According to TASK, AlFeNaH₆ (P312, #149) has a me* of 1.13 mₑ. At the r²SCAN+D3(BJ) level, C₅FeO₅ (C2/c, #15) (at a pressure of 1 GPa) (remark: doubtful: two programs disagree under rVV10) shows a me* of 3.62 mₑ. According to DFT-PBEsol, Ba₂GeSe₄ (P2₁/m, #11) (biaxial ε∥ = +3%, (100) plane) has a me* of 0.32 mₑ. At the WC level, Mg₃TeSe₂ (Immm, #71) (biaxial ε∥ = -1%, (010) plane) shows a me* of 0.26 mₑ. At the DFT-HSE06 level, InPbCsBr₅Cl (P1, #1) shows a me* of 0.88 mₑ. According to DFT-r2SCAN, TaAlMg₂O₆ (R3, #146) (remark: doubtful) has a me* of 2.61 mₑ. At the TASK level, TaSrNO₂ (P4mm, #99) shows a me* of 0.53 mₑ. According to GLLB-SC, krypton (Fm3̄m, #225) (at a pressure of 1 GPa) has a me* of 0.48 mₑ. Measurements on Kr (solid, Fm-3m) at ambient pressure find an electron mass of 0.5 m_e (from Wannier series of methyl iodide impurity, impurity absorption spectra). At the LAK level, calcium squarate (I4₁/amd, #141) (under uniaxial strain of -1.6% in the [100] direction) shows a me* of 1.96 mₑ. According to DFT-PBEsol, PtSn₃S₇Te (R3m, #160) (under uniaxial strain of +1% in the [0001] direction) has a me* of 0.87 mₑ. According to vdW-DF-C09, Sr2HfPtO6 (Fm-3m) (remark: doubtful) has a me* of 0.44 mₑ. At the WC level, CoAgK₂Cl₆ (P3̄m1, #164) shows a me* of 1.63 mₑ.